a collision-limit estimate on r²SCAN-D4//PBE0-D3(BJ) run on gas-phase reaction AlMe2(iPr-amd) → AlMe2 + iPr-amd, iPr-amd: N,N'-diisopropylacetamidinato (remark: not checked against measurements) finished: log10 of the upper limit to the high-pressure-limit rate constant (s⁻¹) at 200 °C = -33.1, log10 of the upper limit to the high-pressure-limit rate constant (s⁻¹) at 300 °C = -23.7, log10 of the upper limit to the high-pressure-limit rate constant (s⁻¹) at 400 °C = -17.2
a collision-limit estimate on r²SCAN-D4//PBE0-D3(BJ) run on gas-phase reaction [LuH3]2 → 2 LuH3 (remark: not checked against measurements) finished: log10 of the upper limit to the high-pressure-limit rate constant (s⁻¹) at 200 °C = -12.1, log10 of the upper limit to the high-pressure-limit rate constant (s⁻¹) at 300 °C = -6.6, log10 of the upper limit to the high-pressure-limit rate constant (s⁻¹) at 400 °C = -2.8
a collision-limit estimate on ωB97M(2)//PBE0-D3(BJ) run on gas-phase reaction MoO2(OMe)2 → MoO2(OMe) + OMe (remark: not checked against measurements) finished: log10 of the upper limit to the high-pressure-limit rate constant (s⁻¹) at 200 °C = -25.3, log10 of the upper limit to the high-pressure-limit rate constant (s⁻¹) at 300 °C = -17.5, log10 of the upper limit to the high-pressure-limit rate constant (s⁻¹) at 400 °C = -12.0
a collision-limit estimate on ωB97M(2)//PBE0-D3(BJ) run on gas-phase reaction BMe2(hfac) → BMe2 + hfac, hfac: hexafluoroacetylacetonato (remark: not checked against measurements) finished: log10 of the upper limit to the high-pressure-limit rate constant (s⁻¹) at 200 °C = -39.6, log10 of the upper limit to the high-pressure-limit rate constant (s⁻¹) at 300 °C = -28.9, log10 of the upper limit to the high-pressure-limit rate constant (s⁻¹) at 400 °C = -21.4
a collision-limit estimate on ωB97M-V//PBE0-D3(BJ) run on gas-phase reaction B(NHtBu)3 → B(NHtBu)2 + NHtBu (remark: not checked against measurements) finished: log10 of the upper limit to the high-pressure-limit rate constant (s⁻¹) at 200 °C = -31.8, log10 of the upper limit to the high-pressure-limit rate constant (s⁻¹) at 300 °C = -22.5, log10 of the upper limit to the high-pressure-limit rate constant (s⁻¹) at 400 °C = -16.0
a collision-limit estimate on ωB97M(2)//PBE0-D3(BJ) run on gas-phase reaction AsMe2(tBu) → AsMe2 + tBu (remark: not checked against measurements) finished: log10 of the upper limit to the high-pressure-limit rate constant (s⁻¹) at 200 °C = -7.5, log10 of the upper limit to the high-pressure-limit rate constant (s⁻¹) at 300 °C = -2.7, log10 of the upper limit to the high-pressure-limit rate constant (s⁻¹) at 400 °C = 0.6
a collision-limit estimate on CCSD(T)//PBE0-D3(BJ) run on gas-phase reaction [AlI3]2 → 2 AlI3 (remark: not checked against measurements) finished: log10 of the upper limit to the high-pressure-limit rate constant (s⁻¹) at 200 °C = 7.6, log10 of the upper limit to the high-pressure-limit rate constant (s⁻¹) at 300 °C = 9.7, log10 of the upper limit to the high-pressure-limit rate constant (s⁻¹) at 400 °C = 11.1
a collision-limit estimate on ωB97M-V//PBE0-D3(BJ) run on gas-phase reaction Pt(CO)3(PF3) → Pt(CO)3 + PF3 (remark: not checked against measurements) finished: log10 of the upper limit to the high-pressure-limit rate constant (s⁻¹) at 200 °C = 10.3, log10 of the upper limit to the high-pressure-limit rate constant (s⁻¹) at 300 °C = 11.8, log10 of the upper limit to the high-pressure-limit rate constant (s⁻¹) at 400 °C = 12.8
a collision-limit estimate on PBE0-D3(BJ) run on gas-phase reaction Mo(NEt2)5 → Mo(NEt2)4 + NEt2 (remark: not checked against measurements; at the collision or kT/h limit) finished: log10 of the upper limit to the high-pressure-limit rate constant (s⁻¹) at 300 °C = 13.1, log10 of the upper limit to the high-pressure-limit rate constant (s⁻¹) at 400 °C = 13.1
a collision-limit estimate on ωB97M-V//PBE0-D3(BJ) run on gas-phase reaction Ga(CH2tBu)Cl2 → GaCl2 + CH2tBu (remark: not checked against measurements) finished: log10 of the upper limit to the high-pressure-limit rate constant (s⁻¹) at 200 °C = -13.9, log10 of the upper limit to the high-pressure-limit rate constant (s⁻¹) at 300 °C = -7.9, log10 of the upper limit to the high-pressure-limit rate constant (s⁻¹) at 400 °C = -3.7
a collision-limit estimate on PBE0-D3(BJ) run on the gas-phase reaction RhF3 → RhF2 + F (remark: not checked against measurements) finished: log10 of the upper limit to the high-pressure-limit rate constant (s⁻¹) at 200 °C = -11.2, log10 of the upper limit to the high-pressure-limit rate constant (s⁻¹) at 300 °C = -6.5, log10 of the upper limit to the high-pressure-limit rate constant (s⁻¹) at 400 °C = -3.2
a collision-limit estimate on r²SCAN-D4//PBE0-D3(BJ) run on gas-phase reaction RuF6 → RuF5 + F (remark: not checked against measurements) finished: log10 of the upper limit to the high-pressure-limit rate constant (s⁻¹) at 200 °C = -8.5, log10 of the upper limit to the high-pressure-limit rate constant (s⁻¹) at 300 °C = -4.0, log10 of the upper limit to the high-pressure-limit rate constant (s⁻¹) at 400 °C = -0.8
a collision-limit estimate on ωB97M-V//PBE0-D3(BJ) run on gas-phase reaction TiEt → Ti + Et (remark: not checked against measurements; a ground state's spin is unsure) finished: log10 of the upper limit to the high-pressure-limit rate constant (s⁻¹) at 200 °C = -3.2, log10 of the upper limit to the high-pressure-limit rate constant (s⁻¹) at 300 °C = 0.2, log10 of the upper limit to the high-pressure-limit rate constant (s⁻¹) at 400 °C = 2.6
a collision-limit estimate on CCSD(T)//PBE0-D3(BJ) run on gas-phase reaction Ge(NH2)2(NMe2)2 → Ge(NH2)(NMe2)2 + NH2 (remark: not checked against measurements) finished: log10 of the upper limit to the high-pressure-limit rate constant (s⁻¹) at 200 °C = -21.3, log10 of the upper limit to the high-pressure-limit rate constant (s⁻¹) at 300 °C = -14.3, log10 of the upper limit to the high-pressure-limit rate constant (s⁻¹) at 400 °C = -9.3
a collision-limit estimate on PBE0-D3(BJ) run on gas-phase reaction WOCl4(thf) → WOCl4 + THF, thf: tetrahydrofuran (remark: not checked against measurements) finished: log10 of the upper limit to the high-pressure-limit rate constant (s⁻¹) at 200 °C = 10.5, log10 of the upper limit to the high-pressure-limit rate constant (s⁻¹) at 300 °C = 12.0, log10 of the upper limit to the high-pressure-limit rate constant (s⁻¹) at 400 °C = 12.9
a collision-limit estimate on ωB97M(2)//PBE0-D3(BJ) run on gas-phase reaction InMe2(NHEt) → InMe2 + NHEt (remark: not checked against measurements) finished: log10 of the upper limit to the high-pressure-limit rate constant (s⁻¹) at 200 °C = -13.7, log10 of the upper limit to the high-pressure-limit rate constant (s⁻¹) at 300 °C = -8.0, log10 of the upper limit to the high-pressure-limit rate constant (s⁻¹) at 400 °C = -3.9
a collision-limit estimate on PBE0-D3(BJ) run on gas-phase reaction TaF5(OH2) → TaF5 + H2O (remark: not checked against measurements) finished: log10 of the upper limit to the high-pressure-limit rate constant (s⁻¹) at 200 °C = 7.8, log10 of the upper limit to the high-pressure-limit rate constant (s⁻¹) at 300 °C = 9.2, log10 of the upper limit to the high-pressure-limit rate constant (s⁻¹) at 400 °C = 10.3
a collision-limit estimate on ωB97M(2)//PBE0-D3(BJ) run on gas-phase reaction NbF4(NCO) → NbF4 + NCO (remark: not checked against measurements) finished: log10 of the upper limit to the high-pressure-limit rate constant (s⁻¹) at 200 °C = -22.9, log10 of the upper limit to the high-pressure-limit rate constant (s⁻¹) at 300 °C = -15.6, log10 of the upper limit to the high-pressure-limit rate constant (s⁻¹) at 400 °C = -10.4
a collision-limit estimate on ωB97M-V//PBE0-D3(BJ) run on gas-phase reaction WCl(NH2)5 → WCl(NH2)4 + NH2 (remark: not checked against measurements) finished: log10 of the upper limit to the high-pressure-limit rate constant (s⁻¹) at 200 °C = -0.5, log10 of the upper limit to the high-pressure-limit rate constant (s⁻¹) at 300 °C = 3.0, log10 of the upper limit to the high-pressure-limit rate constant (s⁻¹) at 400 °C = 5.4
a collision-limit estimate on PBE0-D3(BJ) run on the gas-phase reaction BiCl2Br → BiCl2 + Br (remark: not checked against measurements) finished: log10 of the upper limit to the high-pressure-limit rate constant (s⁻¹) at 200 °C = -11.5, log10 of the upper limit to the high-pressure-limit rate constant (s⁻¹) at 300 °C = -6.6, log10 of the upper limit to the high-pressure-limit rate constant (s⁻¹) at 400 °C = -3.2
a collision-limit estimate on r²SCAN-D4//PBE0-D3(BJ) run on the gas-phase reaction MoHF5 → MoF5 + H (remark: not checked against measurements) finished: log10 of the upper limit to the high-pressure-limit rate constant (s⁻¹) at 200 °C = 1.3, log10 of the upper limit to the high-pressure-limit rate constant (s⁻¹) at 300 °C = 4.1, log10 of the upper limit to the high-pressure-limit rate constant (s⁻¹) at 400 °C = 6.0
a collision-limit estimate on ωB97M-V//PBE0-D3(BJ) run on the gas-phase reaction SnCl4(SMe2) → SnCl4 + Me2S (remark: not checked against measurements) finished: log10 of the upper limit to the high-pressure-limit rate constant (s⁻¹) at 200 °C = 12.7
a collision-limit estimate on CCSD(T)//PBE0-D3(BJ) run on the gas-phase reaction TeCl(NHMe) → TeCl + NHMe (remark: not checked against measurements; spin-orbit coupling is treated only roughly) finished: log10 of the upper limit to the high-pressure-limit rate constant (s⁻¹) at 200 °C = -6.0, log10 of the upper limit to the high-pressure-limit rate constant (s⁻¹) at 300 °C = -1.8, log10 of the upper limit to the high-pressure-limit rate constant (s⁻¹) at 400 °C = 1.1
a collision-limit estimate on ωB97M-V//PBE0-D3(BJ) run on the gas-phase reaction TaCl4(NHMe) → TaCl4 + NHMe (remark: not checked against measurements) finished: log10 of the upper limit to the high-pressure-limit rate constant (s⁻¹) at 200 °C = -16.3, log10 of the upper limit to the high-pressure-limit rate constant (s⁻¹) at 300 °C = -10.2, log10 of the upper limit to the high-pressure-limit rate constant (s⁻¹) at 400 °C = -5.9